Simulation summary

At the ωB97M-V//ωB97X-D3(BJ) level, the gas-phase dissociative electron attachment e⁻ + InMe(NMe3) → In(NMe3)⁻ (as loosely held pieces) + CH3 (remark: not checked against measurements) shows a thermochemical threshold energy at 0 K of 2.33 eV.

At the RPBE//r²SCAN+rVV10 level, the reaction PH* → P* + H* (decomposition of an adsorbed fragment; the group's H moves to a surface Ge atom that is two bonds from its site) bridging the two atoms of one dimer (Ge and Ge) on (001)-(2×1) surface of Ge, clean away from the reaction site (2.56 nm² cell) (remark: r2SCAN+rVV10 missed its lab check on barriers; other bonds change too; the surface rearranged as it relaxed) shows an activation barrier of 1.08 eV and a reverse barrier of 0.48 eV.

According to PBEsol at r²SCAN's lattice, the Nᵢ-Nᵢ complex in wurtzite gallium nitride (charge 0, C1 symmetry, local vibrational mode: the highest of 7 found about its light atoms, shared by the defect's N and N) has a harmonic wavenumber of 1533 cm-1.

At the LAK on r²SCAN geometries level, an O atom (bonded to 3 Ga; 2.05 Å from the defect) at an O vacancy (charge 0; the missing O was bonded to 1 In and 3 Ga; nearest metals Ga at 1.4 Å, In at 2.0 Å, Ga at 2.3 Å, Ga at 2.6 Å and Ga at 3.5 Å) in a-In–Ga–Zn–O with cation ratio In:Ga:Zn = 1:2:1 (remark: such values missed their lab check; a learned potential made the glass) shows a quadrupole coupling C_Q of ¹⁷O of 5.43 MHz.